cubic BN (F-43m) doped with C on 3.12% of the B sites (2.7×10²¹ cm⁻³) (periodically repeated neutral impurity with 3m point symmetry, at the pure host's r2SCAN lattice constants, SOC not included) was studied in TASK on r²SCAN geometries (remark: not checked against measurements), where its calculated average energy of the spin-majority C p gap state, referenced to the valence-band maximum equals 3.53 eV, its calculated lower edge of the majority-spin C p in-gap level relative to the valence band maximum equals 3.26 eV, its calculated E_top of the majority-spin C p gap level − E_VBM equals 3.65 eV, its fractional occupation of the in-gap C p level in the majority spin channel equals 100 % and its C projection of the majority-spin C p-like in-gap band equals 45 %.